Computed values

Calculations on a defect pair of a H interstitial defect and a H interstitial defect in rutile (titanium dioxide) (charge +1, spin 1/2, about C1 symmetry, nucleus: Ti with 6 O at 1.99 to 2.04 Å, with the most spin) with HSE (remark: not checked against measurements; this charge is never the stable one) yield a ⁴⁷Ti QCC of 32.0 MHz and a η_Q of 0.13.

Calculations on a Ti interstitial defect in β-silicon nitride (charge +2, spin 1, about S6 symmetry, nucleus: Ti with 6 N at 2.39 Å, part of the defect and with the most spin) with PBEsol on HSE06 geometries (remark: not checked against measurements) yield a ⁴⁷Ti QCC of 49.9 MHz.

Calculations on a Cu-for-Ti substitution in antiferrodistortive strontium titanate (charge -2, spin 1/2, about C1 symmetry, nucleus: Ti with 6 O at 1.86 to 2.06 Å, 3.84 Å from the atom with the most spin, mean of 2 alike) with HSE (remark: not checked against measurements; some of the distortion may be the host's own) yield a ⁴⁷Ti QCC of 7.77 MHz and a η_Q of 0.86.

With r2SCAN on HSE06 geometries, we obtain for a defect pair of a Ti-for-Si substitution and a missing C atom in 4H-silicon carbide [P63mc] (4H polytype, charge -1, spin 1/2, on the hexagonal site of C and the quasi-cubic site of Si, about Cs symmetry, nucleus: Ti with 3 C at 2.07 to 2.19 Å and 1 Si at 2.63 Å, part of the defect and with the most spin) (remark: not checked against measurements) a ⁴⁷Ti QCC of -5.86 MHz.